Calculations on Ir on Ni's site in amorphous Ni55W45 (mean over sites) with DFT-r2SCAN (remark: not checked against measurements; a learned potential made the glass; sites were chosen for an easy hop of the host's atom) yield a defect-pair binding energy with a neighbouring V_Ni (positive: attractive, negative: repulsive) of 0.09 eV and a migration energy for exchange with a neighbouring Ni vacancy of 0.93 eV.
Calculations on Rh on Ni's site in amorphous Ni60Nb40 (mean over sites) with DFT-r2SCAN (remark: not checked against measurements; a learned potential made the glass; only 2 sites gave a value; sites were chosen for an easy hop of the host's atom) yield a defect-pair binding energy with a neighbouring V_Ni (positive: attractive, negative: repulsive) of 0.14 eV and a migration energy for exchange with a neighbouring Ni vacancy of 0.32 eV.
With PBEsol on r²SCAN geometries, we obtain for Mo_Ni substitutional defect in amorphous Ni60Nb40 (avg. over sites) (remark: not checked against measurements; a learned potential made the glass; only 1 site gave a value; sites were chosen for an easy hop of the host's atom) a defect-pair binding energy with a neighbouring V_Ni (positive: attractive, negative: repulsive) of -0.10 eV and a migration energy for exchange with a neighbouring Ni vacancy of 0.04 eV.
With PBEsol on r²SCAN geometries, we obtain for Rh_Ni substitutional defect in amorphous Ni50Zr50 (avg. over sites) (remark: not checked against measurements; a learned potential made the glass; only 1 site gave a value; sites were chosen for an easy hop of the host's atom) a defect-pair binding energy with a neighbouring V_Ni (positive: attractive, negative: repulsive) of -0.10 eV and a migration energy for exchange with a neighbouring Ni vacancy of 0.48 eV.
With DFT-r2SCAN, we obtain for Al_Ni substitutional defect in amorphous Ni60Nb40 (avg. over sites) (remark: not checked against measurements; a learned potential made the glass; only 1 site gave a value; sites were chosen for an easy hop of the host's atom) a defect-pair binding energy with a neighbouring V_Ni (positive: attractive, negative: repulsive) of 0.01 eV and a migration energy for exchange with a neighbouring Ni vacancy of 0.10 eV.
With RPBE on r²SCAN geometries, we obtain for W_Ni substitutional defect in amorphous Ni60Nb40 (avg. over sites) (remark: not checked against measurements; a learned potential made the glass; only 1 site gave a value; sites were chosen for an easy hop of the host's atom) a defect-pair binding energy with a neighbouring V_Ni (positive: attractive, negative: repulsive) of -0.07 eV and a migration energy for exchange with a neighbouring Ni vacancy of 0.10 eV.
Calculations on Rh_Ni substitutional defect in amorphous Ni50Ta50 (avg. over sites) with DFT-r2SCAN (remark: not checked against measurements; a learned potential made the glass; only 2 sites gave a value; sites were chosen for an easy hop of the host's atom) yield a defect-pair binding energy with a neighbouring V_Ni (positive: attractive, negative: repulsive) of 0.23 eV and a migration energy for exchange with a neighbouring Ni vacancy of 1.51 eV.